Simulation summary

Cu3BiSe4 (Pmm2) by DFT (PBEsol) => mean density of states in a window of roughly ±0.4 eV centred on EF 0.584 states/eV per atom
Ca2Ni3GaSi4 (C222), Co incorporated on the Ni sublattice (4-fold site), 1 of 9 replaced by r2SCAN meta-GGA => mean density of states in a window of roughly ±0.4 eV centred on EF 0.418 states/eV per atom
Ag5Sn (R32), Pb substituting for Ag (next to 10 Ag and 2 Sn), 1 in 20 by rev-vdW-DF2 => mean density of states in a window of roughly ±0.4 eV centred on EF 0.282 states/eV per atom
La2Fe2GeSi (P4mm), Ga substituting for Si, 1 in 4 by r2SCAN meta-GGA => mean density of states in a window of roughly ±0.4 eV centred on EF 0.844 states/eV per atom
ordered In0.5Ga0.5Sn (P4/mmm), Zn incorporated on the Ga sublattice, 1 of 8 replaced by r2SCAN meta-GGA (remark: doubtful: the cells may differ in a second way, such as a distortion that only some of them made, so their differences needn't come from the stated change) => mean density of states in a window of roughly ±0.4 eV centred on EF 0.456 states/eV per atom
Hf4NbCN4 (R3m), neutral H interstitial defect, 30-atom supercell by r2SCAN meta-GGA => mean density of states in a window of roughly ±0.4 eV centred on EF 0.288 states/eV per atom
Ba2CoZnN (P4/mmm), Mg incorporated on the Co sublattice, 1 of 6 replaced by optB88-vdW => mean density of states in a window of roughly ±0.4 eV centred on EF 0.669 states/eV per atom
zeta′-Au5Sn, Ca incorporated on the Sn sublattice, 1 of 4 replaced by DFT (PBEsol) => mean density of states in a window of roughly ±0.4 eV centred on EF 0.289 states/eV per atom
V6AlGe (Pm-3), Ga substituting for Ge, 1 in 4 by DFT (PBEsol) => mean density of states in a window of roughly ±0.4 eV centred on EF 1.393 states/eV per atom, net spin magnetisation per cell 0.021 Bohr magnetons, highest spin magnetic moment among all atomic sites 0.001 Bohr magnetons
HfZr2Se2Te4 (P1), Sb substituting for Te (site 1 of 4), 1 in 16 by rVV10 => mean density of states in a window of roughly ±0.4 eV centred on EF 0.282 states/eV per atom
Ca3Zn2As4 (C2/m), In incorporated on the Zn sublattice, 1 of 8 replaced by r²SCAN+D3(BJ)+SOC => mean density of states in a window of roughly ±0.4 eV centred on EF 0.097 states/eV per atom
Ca2Ga2Al5 (P4/mmm) by TM => mean density of states in a window of roughly ±0.4 eV centred on EF 0.331 states/eV per atom
Sc3Ti5N8 (R-3m), O incorporated on the N sublattice (next to 3 Sc and 3 Ti), with 12.5% oxygen by r2SCAN meta-GGA => mean density of states in a window of roughly ±0.4 eV centred on EF 0.376 states/eV per atom
ZrInSn (Cmcm), neutral vacant Zr site, 36-atom supercell by DFT (PBEsol) => mean density of states in a window of roughly ±0.4 eV centred on EF 0.475 states/eV per atom
Sc2IrCrO8 (Cmmm), Cl substituting for O (next to 1 Cr and 2 Sc), 6.25% Cl by r2SCAN meta-GGA => mean density of states in a window of roughly ±0.4 eV centred on EF 0.253 states/eV per atom, near-EF spin polarization 51.98 %, net spin magnetisation per cell 7 Bohr magnetons, highest spin magnetic moment among all atomic sites 1.789 Bohr magnetons
FeCoPdNi (P4mm), Zn incorporated on the Fe sublattice, 1 of 8 replaced by DFT (PBEsol) => mean density of states in a window of roughly ±0.4 eV centred on EF 1.052 states/eV per atom, near-EF spin polarization -66.81 %, net spin magnetisation per cell 41.24 Bohr magnetons, highest spin magnetic moment among all atomic sites 2.789 Bohr magnetons
MgScPd5Pt (I212121) by DFT (PBEsol) => mean density of states in a window of roughly ±0.4 eV centred on EF 0.832 states/eV per atom, mixing enthalpy with respect to P4/mmm MgScPd6 and P4/mmm MgScPt6 -2.182 meV atom⁻¹
BaSrPt8B2 (P6/mmm), neutral native Ba interstitial, 36-atom supercell by r²SCAN+D3(BJ) (remark: doubtful: a label or description may not fit the structure that was computed) => mean density of states in a window of roughly ±0.4 eV centred on EF 0.415 states/eV per atom
ZrNiCuAl (P-3m1) by DFT (PBEsol) => mean density of states in a window of roughly ±0.4 eV centred on EF 0.542 states/eV per atom
Y4IrIn (F-43m) by r2SCAN meta-GGA => mean density of states in a window of roughly ±0.4 eV centred on EF 0.770 states/eV per atom
AuAg2Sn (I-4m2) by HSE12s => mean density of states in a window of roughly ±0.4 eV centred on EF 0.206 states/eV per atom
CaRh2 (Fd-3m) by LAK => mean density of states in a window of roughly ±0.4 eV centred on EF 0.895 states/eV per atom
Ta3MoAsP3 (Amm2), V substituting for Mo, 25% V by HISS => mean density of states in a window of roughly ±0.4 eV centred on EF 0.241 states/eV per atom
Ta2W2S3Se5 (P3m1), neutral antisite S on the W sublattice (site 2 of 2), 36-atom supercell by MVS => mean density of states in a window of roughly ±0.4 eV centred on EF 0.369 states/eV per atom
C11b Cr2Al (I4/mmm), Sc incorporated on the Al sublattice, 1 of 9 replaced by DFT (PBEsol) => mean density of states in a window of roughly ±0.4 eV centred on EF 0.797 states/eV per atom
Au5Cu (P-62m) by r²SCAN+rVV10 => mean density of states in a window of roughly ±0.4 eV centred on EF 0.314 states/eV per atom
ScZrRu2 (Fm-3m), neutral vacant Sc site, 32-atom supercell by OFR2 => mean density of states in a window of roughly ±0.4 eV centred on EF 0.684 states/eV per atom
YNi4B (P6/mmm), C incorporated on the B sublattice, with 16.7% carbon by r2SCAN meta-GGA => mean density of states in a window of roughly ±0.4 eV centred on EF 0.558 states/eV per atom
ZrSe (P4/nmm) by DFT (PBEsol) => mean density of states in a window of roughly ±0.4 eV centred on EF 0.589 states/eV per atom
WGeSi (P4mm) by r2SCAN meta-GGA => mean density of states in a window of roughly ±0.4 eV centred on EF 0.160 states/eV per atom
La5Ge2Te (Fmmm) by TM => mean density of states in a window of roughly ±0.4 eV centred on EF 1.141 states/eV per atom
MgScAu (P-62m) by r²SCAN-L => mean density of states in a window of roughly ±0.4 eV centred on EF 0.819 states/eV per atom